{"compound": "BaGeAsP", "space_group": "I2_12_12_1", "method": "r2SCAN", "mean nearest-neighbour (NN) distance of arsenic for a coordination number of 2 [Å]": 2.428}
{"compound": "Sr4AsP3F4", "space_group": "Cm", "method": "r2SCAN", "mean nearest-neighbour (NN) distance of arsenic for a coordination number of 2 [Å]": 2.405, "mean nearest-neighbour (NN) distance of phosphorus for a coordination number of 2 [Å]": 2.287}